First-principles data

At the DFT (r2SCAN) level, olivine-type beryllium aluminum oxide shows a Bader partial charge averaged over Be sites of 1.75 e, a Bader partial charge averaged over Al sites of 2.59 e and a Bader partial charge averaged over O sites of -1.73 e.
At the DFT (r2SCAN) level, intermetallic Y3NiGa2Al3 (space group P-62m, hexagonal) shows a Bader partial charge averaged over Y sites of 1.56 e, a Bader partial charge averaged over Ni sites of -2.14 e, a Bader partial charge averaged over Ga sites of -1.99 e and a Bader partial charge averaged over Al sites of 0.48 e.
At the DFT (r2SCAN) level, the francium thallium fluoride Fr3TlF6 (space group P21/c, monoclinic) shows a Bader partial charge averaged over Fr sites of 0.94 e, a Bader partial charge averaged over Tl sites of 1.90 e and a Bader partial charge averaged over F sites of -0.79 e.
At the DFT (r2SCAN) level, the cerium yttrium sulfide CeY3S6 (space group P21/m, monoclinic) shows a Bader partial charge averaged over Ce sites of 1.91 e, a Bader partial charge averaged over Y sites of 2.04 e and a Bader partial charge averaged over S sites of -1.34 e.
At the r²SCAN+rVV10 level, the barium magnesium antimonide BaMgSb2 (space group P4/nmm, tetragonal) shows a Bader partial charge averaged over Ba sites of 1.30 e, a Bader partial charge averaged over Mg sites of 1.54 e and a Bader partial charge averaged over Sb sites of -1.42 e.
At the DFT (r2SCAN) level, the potassium copper oxide K3Cu2O4 (space group Cmcm, orthorhombic) shows a Bader partial charge averaged over K sites of 0.82 e, a Bader partial charge averaged over Cu sites of 1.07 e and a Bader partial charge averaged over O sites of -1.15 e.
According to r²SCAN+rVV10, the lithium chromium protactinium telluride Li3Cr2PaTe6 (space group C2/m, monoclinic) has a Bader partial charge averaged over Li sites of 0.90 e, a Bader partial charge averaged over Cr sites of 0.98 e, a Bader partial charge averaged over Pa sites of 1.89 e and a Bader partial charge averaged over Te sites of -1.09 e.
At the r²SCAN+rVV10 level, C14H18Cl2N2 (space group C2, monoclinic) shows a Bader partial charge averaged over C sites of 0.02 e, a Bader partial charge averaged over H sites of 0.20 e, a Bader partial charge averaged over N sites of -1.19 e and a Bader partial charge averaged over Cl sites of -0.76 e.